| compound | space group | functional | remark | result |
|---|---|---|---|---|
| orthorhombic Ba₂TmCu₄O₈ | Cmmm, no. 65 | r²SCAN | - | net magnetisation without the 4f contribution 0.00 μB per formula unit |
| cubic HoCu₃Mn₄O₁₂ | Im3̄, no. 204 | r2SCAN+U | 4f levels left out | net magnetisation without the 4f contribution 10.00 μB per formula unit; μ₀M (excl. 4f moments) 0.61 T; percent spin polarization at the Fermi level excluding 4f moments 100 |
| K2Nd2IrO7 | R-3c | r²SCAN | - | net magnetisation without the 4f contribution 0.00 μB per formula unit |
| orthorhombic BaNd₂NiO₅ | Immm, no. 71 | r2SCAN+U | - | net magnetisation without the 4f contribution 0.00 μB per formula unit |